Computed values

Compound & Space group & Case & Theory & Remark & Result \\
\hline
MnP-type nickel germanide (110) surface & - & 8.7 Å film & BEEF-vdW & - & work function 4.7 eV \\
MgV2O2F8 & - & neutral vacant F site (Va_F) (site 2 of 3) in a sheet, 26-atom cell & SOGGA & - & computed widest gap near the Fermi level 3.093 eV; computed gap between filled and empty levels 0.055 eV \\
MoSn2 & I4/mcm, no. 140 & - & rSCAN & - & density of states within about 0.4 eV of the Fermi level 0.447 states/eV per atom \\
SrLaRu2Si2 & P4mm & - & PBEsol & - & density of states within about 0.4 eV of the Fermi level 0.634 states/eV per atom \\
chalcopyrite copper aluminum disulfide & I-42d, no. 122 & Fe incorporated on the Al sublattice (Fe_Al), 1 in 8 & r2SCAN & - & net spin moment of the cell 5.001 μB; largest spin moment on one atom 3.606 μB \\
PdZrMoSe6 & Cm, no. 8 & free-standing 2D crystal, 1 layer & r2SCAN+D3(BJ) & doubtful & work function 5.6 eV \\
Ti2MoCu & Fm-3m & (110) surface, 8.7 Å film & HSEsol & - & density of states within about 0.2 eV of the Fermi level 0.692 states/eV per atom \\
Ca3Zn (010) surface & Pnma, no. 62 & 9.9 Å film & r2SCAN+rVV10 & - & density of states within about 0.2 eV of the Fermi level 1.024 states/eV per atom \\
PdAu4Al (010) surface & Amm2, no. 38 & 8.0 Å film & LDA & - & computed band gap 0.0 eV \\
tantalum tetratelluride & C2/c, no. 15 & Al incorporated on the Ta sublattice (Al_Ta), 1 in 6 & PBEsol & doubtful & substitution energy 1.3 eV \\
Ca2Pd2Cu (100) surface & Immm, no. 71 & 8.5 Å film & HISS & - & density of states within about 0.2 eV of the Fermi level 0.243 states/eV per atom \\
Cu7Al3 (100) surface & C2/m, no. 12 & 19.2 Å film & r2SCAN+D4 & - & work function 4.3 eV \\
YZrGe (001) surface & I4/mmm, no. 139 & 7.9 Å film & r2SCAN & - & mean distance to the nearest neighbour 2.966 Å; distance between the film's outermost nuclei 5.510 Å; shortest distance between two atoms 2.937 Å \\
SrPt3Si2 (10-10) surface & P63/mmc, no. 194 & 10.9 Å film & SevenNet-0 (machine-learned potential) & - & surface energy 1.3 J/m2 \\
ordered Hf0.5Zr0.5IrSn & Pmn21, no. 31 & - & MS-PBEl & - & density of states within about 0.4 eV of the Fermi level 0.474 states/eV per atom \\
CuIn5S4Se4 & P-42m, no. 111 & neutral antisite S on the Se sublattice (S_Se), 28-atom cell, from the pure elements & PBEsol & - & defect formation energy -0.1 eV \\
SrPtZn (11-20) surface & P63/mmc, no. 194 & 8.7 Å film & vdW-DF2 & doubtful & density of states within about 0.2 eV of the Fermi level 0.394 states/eV per atom \\
molybdenum dinitride & P-6m2, no. 187 & vanadium incorporated on the Mo sublattice, 1 in 12 & TASK & - & computed widest gap near the Fermi level 1.091 eV; computed gap between filled and empty levels 0.000 eV \\
KLiS & P63/mmc, no. 194 & Cl incorporated on the S sublattice (Cl_S), 1 in 8 & HSE06 & doubtful: the moment doesn't fit the electron count, so bands are partly filled on this k-mesh & computed widest gap near the Fermi level 2.954 eV; computed gap between filled and empty levels 0.000 eV; net spin moment of the cell 0.750 μB; largest spin moment on one atom 0.008 μB \\
magnesium cyanamide & R-3m, no. 166 & - & PBEsol & - & mean electron mass 0.94 m_e \\
Rb2VSe5 (001) surface & C2, no. 5 & 4.9 Å film & HSE06 & not the ground state & surface energy 0.1 J/m2 \\
LaNi2BiAs (100) surface & P4/nmm, no. 129 & 8.8 Å film & WC & doubtful: it includes the strain energy of another functional's geometry & surface energy 0.9 J/m2 \\
monoclinic barium iridate & C2/m, no. 12 & N incorporated on the O sublattice (N_O) (site 1 of 6), 1 in 18 & PBEsol & - & substitution energy 2.9 eV \\
SiSnBi & Cm, no. 8 & - & HSE06 & - & computed band gap 0.0 eV \\